Calculated properties

Task: estimate the DFT-r2SCAN result for orthorhombic Hf4Ru3Zn [#47].
Answer: avg. Bader charge (Hf) 1.51 e, avg. Bader charge (Ru) -1.71 e and avg. Bader charge (Zn) -0.89 e

Task: estimate the r2SCAN shifted to the HSE06 gap result for tetragonal Sm4Si2O7S3 [#141].
Answer: static refractive index n(0) 2.17, optical dielectric constant 4.70, refractive index at a wavelength of 589 nm 2.24, optical anisotropy Δn in the long-wavelength limit 0.002, double refraction for 589 nm light 0.000 and Abbe number V_d 22